First-principles data

According to r2SCAN ΔSCF on r2SCAN+rVV10 geometries, a C atom (bonded to 2 H and 2 C; C-C 1.48 to 1.52 Å) of intact adsorbed butanal on amorphous Al2O3 bearing 7.2 OH groups per square nanometer (surface coverage 0.90 nm⁻²) (remark: not checked against measurements; one small patch, and a learned potential made the glass; the surface is metastable, as it has a lower form) has an initial-state part of the C 1s shift (relative to C bonded to 2 H and 2 C in gaseous butanal, 1.50 and 1.52 Å from its heavy neighbours) of 1.02 eV.

According to r2SCAN ΔSCF on r2SCAN+rVV10 geometries, a C atom (bonded to 3 H and O; one of 4 alike) of intact adsorbed Hf(OMe)4 on (111) surface of TiN with a full oxygen overlayer where the next nitrogen layer would lie and hydrogen on every third oxygen atom (surface coverage 1.08 nm⁻²) (remark: not checked against measurements; an idealized termination) has an initial-state part of the C 1s shift (relative to C bonded to 3 H and O in gaseous Hf(OMe)4, after adding the adsorbate-free surface's work function) of 0.35 eV.

At the r2SCAN ΔSCF on r2SCAN+rVV10 geometries level, a C atom (in C4H11N2, which has no bond to the surface; bonded to 2 N and C) of reacted N,N'-dimethylacetamidine (turned into C4H11N2 (with H from the slab, with no bond to the surface)) on α-cristobalite SiO2(101) with 4.9 Q³ silanols/nm² (surface coverage 0.61 nm⁻²) (remark: not checked against measurements; other products may be lower) shows an initial-state part of the C 1s shift (relative to C bonded to 2 N and C in gaseous HMe-amd) of 2.52 eV.

At the r2SCAN ΔSCF on r2SCAN+rVV10 geometries level, a C atom (bonded to H, 2 C and Zr; one of 5 alike) of intact adsorbed ZrCp(NMe2)3 on Ru(0001) (clean surface) (surface coverage 0.99 nm⁻²) (remark: not checked against measurements) shows an initial-state part of the C 1s shift (relative to C bonded to H, 2 C and Zr in gaseous ZrCp(NMe2)3, after adding the adsorbate-free surface's work function) of 1.99 eV.

According to r2SCAN ΔSCF on r2SCAN+rVV10 geometries, a C atom (bonded to H, 2 C and Hf; one of 5 alike) of intact adsorbed HfCp(NMe2)3 on Mo(110) (clean surface) (surface coverage 0.89 nm⁻²) (remark: not checked against measurements) has an initial-state part of the C 1s shift (relative to C bonded to H, 2 C and Hf in gaseous HfCp(NMe2)3, after adding the adsorbate-free surface's work function) of 1.73 eV.

According to r2SCAN ΔSCF on r2SCAN+rVV10 geometries, a C atom (bonded to H and 2 C; one of 4 alike) of intact adsorbed MgCp2 on pristine p(2×2)-reconstructed Si(100) with buckled dimers (surface coverage 0.85 nm⁻²) (remark: not checked against measurements; partly dissociated, with a bond stretched by over 18%) has an initial-state part of the C 1s shift (relative to C bonded to H, 2 C and Mg in gaseous MgCp2) of 1.60 eV.

At the r2SCAN ΔSCF on r2SCAN+rVV10 geometries level, a C atom (bonded to 3 H and Pt; 5.4 Å above the adsorbate-free surface's top heavy atom) of intact adsorbed Pt(MeCp)Me3 on Ir(111) with one fcc-bound O atom per four top-layer Ir atoms (2×2 periodicity) (surface coverage 0.98 nm⁻²) (remark: not checked against measurements) shows an initial-state part of the C 1s shift (relative to C bonded to 3 H and Pt in gaseous Pt(MeCp)Me3, after adding the adsorbate-free surface's work function) of 2.34 eV.

At the r2SCAN ΔSCF level, the C interstitial in m-HfO2 (charge +2, atom: C with 2 O at 1.32 to 1.34 Å and 2 Hf at 2.35 to 2.62 Å, part of the defect) (remark: such values missed their lab check) shows an initial-state part of the C 1s shift (relative to interstitial C at charge +4) of -3.06 eV.

According to r2SCAN ΔSCF on r2SCAN+rVV10 geometries, a C atom (bonded to H, C and N; 3.0 Å above the adsorbate-free surface's top heavy atom) of intact adsorbed imidazole on bare Cu(111) (coverage 1.14 per nm²) (remark: not checked against measurements) has an initial-state part of the C 1s shift (relative to C bonded to H, C and N in gaseous imidazole, 1.37 and 1.37 Å from its heavy neighbours, after adding the adsorbate-free surface's work function) of 2.13 eV.